Calculated properties

rock-salt MgSe (space group Fm-3m), +3.6% uniaxial strain along [001], other dimensions held by r2SCAN meta-GGA -> static permittivity 24.2